SiC [P63mc], N on C's site at the C core of the basal 90° Shockley partial, 4H polytype, Burgers vector 1/3⟨1-100⟩, line along ⟨11-20⟩, glide plane (0001), core structure: glide set, with the single-period reconstruction, one defect per 12.3 Å of line
functional: HSE06 on r²SCAN geometries
remark: the same calculation in r2SCAN missed its lab check in Si; the clean core has a lower form, which was corrected for
binding energy to the dislocation (positive if they attract, charge +1): 0.55 eV

Si [Fd-3m], C on Si's site at the Frank partial of vacancy type, Burgers vector 1/3⟨111⟩, line along ⟨110⟩, fault plane (111), core structure: 5/7 ring, with every atom fourfold, one defect per 15.4 Å of line
functional: HSE06 on r²SCAN geometries
remark: the same calculation in r2SCAN missed its lab check
binding energy to the dislocation (positive if they attract, charge 0): 1.74 eV

InP [F-43m], Cu on In's site at the In core of the 90° Shockley partial, Burgers vector 1/6⟨112⟩, line along ⟨110⟩, glide plane (111), core structure: glide set, with the double-period reconstruction, one defect per 16.7 Å of line
functional: r2SCAN meta-GGA
remark: this method missed its lab check in Si
binding energy to the dislocation (positive if they attract, Fermi level 0.54 eV above the valence band): 1.48 eV
binding energy to the dislocation (positive if they attract, Fermi level 1.03 eV above the valence band): 0.37 eV

GaAs [F-43m, #216], As-core undissociated 60° dislocation with Cu on the Ga site,, Burgers vector 1/2⟨110⟩, line along ⟨110⟩, glide plane (111), core structure: glide set, with a 5/7 ring and a single period, one defect per 16.0 Å of line
functional: r2SCAN meta-GGA
remark: this method missed its lab check in Si
binding energy to the dislocation (positive if they attract, Fermi level at mid-gap, charge 0 at the core and -2 in the bulk): 0.71 eV
binding energy to the dislocation (positive if they attract, charge +1): 1.28 eV
binding energy to the dislocation (positive if they attract, charge 0): 1.14 eV
binding energy to the dislocation (positive if they attract, charge -1): 0.46 eV
binding energy to the dislocation (positive if they attract, charge -2): 0.37 eV